DFT results

| Formula | Space group | Functional | Shear modulus G [GPa] | Young modulus [GPa] |
|---|---|---|---|---|
| CuIn<sub>3</sub>As<sub>2</sub>Se<sub>2</sub> | P-4m2 | DFT (r2SCAN) | 26 | 67 |